Simulation summary

DFT (r2SCAN) run on monoclinic NbCeO4Cl (#12) finished: Ce 5d orbital occupancy per atom = 1.4, occupied Ce 5d band center relative to the valence band maximum = -2.87 eV, Ce 4f orbital occupancy per atom = 0.9, occupied Ce 4f band center relative to the valence band maximum = -1.55 eV, Nb 4d orbital occupancy per atom = 2.6, occupied Nb 4d band center relative to the valence band maximum = -3.29 eV
DFT (r2SCAN) run on NaMgHgSb (F-43m) finished: Mg–Hg nearest-neighbor distance = 3.15 Å, Mg–Sb nearest-neighbor distance = 3.15 Å, Na–Hg nearest-neighbor distance = 3.15 Å
r2SCAN+U run on tetragonal FeBi2O6 (#136) finished: Bi-6s N(EF) per eV per Bi atom = 0.22, Bi-6p N(EF) per eV per Bi atom = 0.015, Fe-3d N(EF) per eV per Fe atom = 0.33, O-2p N(EF) per eV per O atom = 0.15
DFT (r2SCAN) run on cubic CrMo2W (#216) finished: magnetic moment per atom = 0.07 Bohr magnetons per atom
DFT (r2SCAN) run on orthorhombic CuPbRbF6 (#74) finished: conduction-band effective mass = 5.10 mₑ
r2SCAN shifted to the HSE06 gap run on trigonal TiBaTeO6 (#163) finished: ordinary refractive index at 589 nm = 1.97, refractive index nc at 589 nm = 1.88
r2SCAN+rVV10 run on orthorhombic AcTeI (#59) finished: effective hole mass for density of states calculations = 1.6 mₑ, effective DOS Nv (T = 300 K) = 5e+19 cm^-3, valence-band separation Ev1 − Ev2 = 0.17 eV
r2SCAN+rVV10 run on orthorhombic NdTe2Se (#63) finished: g(EF) = 0.16 per eV per atom
DFT (r2SCAN) run on orthorhombic Ir2RhFe3 (#65) finished: Fe-3d N(EF) per eV per Fe atom = 0.21, Rh-4d N(EF) per eV per Rh atom = 0.49, Ir-5d N(EF) per eV per Ir atom = 0.21
DFT (r2SCAN) run on monoclinic SnIr3La6 (#11) finished: stiffness matrix element C44 = 23.2 GPa, stiffness matrix element C55 = 21.1 GPa, stiffness matrix element C66 = 17.1 GPa, stiffness matrix element C15 = 5.7 GPa, stiffness matrix element C25 = 2.2 GPa, stiffness matrix element C35 = -3.1 GPa
r2SCAN+rVV10 run on Zr2I3Cl3 (Amm2) finished: EFG Vzz (Zr) = -12.5 ×10²¹ V/m², Zr-site field-gradient asymmetry parameter = 0.19, absolute value of the nuclear quadrupole coupling constant of zirconium = 53.4 MHz, highest nuclear quadrupole resonance frequency of zirconium = 15.9 MHz
DFT (r2SCAN) run on trigonal Pd12Sr2P7 (#147) finished: L* value = 77, CIE 1976 a* coordinate = 0.00, CIELAB yellow-blue coordinate b* = 9, C* (CIELAB color) = 9
r2SCAN+rVV10 run on orthorhombic AlTlCs2As2 (#72) finished: EFG Vzz (Cs) = -5.33 ×10²¹ V/m², Cs-site field-gradient asymmetry parameter = 0.73, absolute value of the nuclear quadrupole coupling constant of cesium = 0.442 MHz, highest nuclear quadrupole resonance frequency of cesium = 0.089 MHz, EFG Vzz (Tl) = 13.6 ×10²¹ V/m², Tl-site field-gradient asymmetry parameter = 0.01
r2SCAN+rVV10 run on orthorhombic Fr2S2 (#71) finished: conduction-band effective mass = 0.53 mₑ
r2SCAN+rVV10 shifted to the HSE06 gap run on triclinic C6H11Cl2N3O10 (#2) finished: direct-transition absorption onset at α = 1 × 10⁴ cm⁻¹ = 4.75 eV, computed absorption onset relative to the band gap = 0.05 eV, direct-transition absorption onset at α = 10 × 10⁴ cm⁻¹ = 4.88 eV, direct absorption coefficient at 589 nm = 0.00 per μm, ideal PCE at 0.5 μm absorber thickness (direct transitions only) = 0.0 %
DFT (r2SCAN) run on triclinic Zn7Ba2F18 (#2) finished: effective electron mass at 26° to the a direction = 0.49 mₑ, me* at 14° from the (010) plane normal = 0.50 mₑ, conduction-band effective mass at 32° from the c axis = 0.52 mₑ
DFT (r2SCAN) run on orthorhombic Zn8Ni3Y3 (#71) finished: plasma frequency ωp = 3.72 eV, rms Fermi velocity ⟨v_F²⟩^(1/2) = 4.35 ×10⁵ m/s, bulk resistivity × electron mean free path = 16.2 ×10⁻¹⁶ Ω m², minimum plasma frequency = 2.92 eV, ωp,max = 4.47 eV, resistivity × MFP along the best axis = 11.2 ×10⁻¹⁶ Ω m²
DFT (r2SCAN) run on AgInCr4S8 (F-43m) finished: opposite-spin valence band edge below the VBM = 0.04 eV, fully spin-polarised energy range at the bottom of the conduction band = 0.59 eV
DFT (r2SCAN) run on orthorhombic GaKH2 (#63) finished: conduction-band effective mass = 0.15 mₑ
DFT (r2SCAN) run on monoclinic PdCaSr3 (#12) finished: absolute value of the nuclear quadrupole coupling constant of palladium = 13.9 MHz, highest nuclear quadrupole resonance frequency of palladium = 3.93 MHz
r2SCAN+rVV10 run on monoclinic AlGaHgTe2Se2 (#5) finished: formation enthalpy = -0.54 eV per atom
DFT (r2SCAN) run on hexagonal Ga3Ni2La3 (#189) finished: average net Bader charge per La atom = 1.25 e, average net Bader charge per Ni atom = -0.89 e, average net Bader charge per Ga atom = -0.66 e
DFT (r2SCAN) run on Rb2Ag(CO3)2 (C2/m) finished: mean Bader atomic volume of rubidium = 25.8 Å3, mean Bader atomic volume of silver = 19.5 Å3, mean Bader atomic volume of carbon = 3.2 Å3, mean Bader atomic volume of oxygen = 16.0 Å3
DFT (r2SCAN) run on monoclinic BiFe2Nb2Sb (#6) finished: magnetic moment per atom = 0.00 Bohr magnetons per atom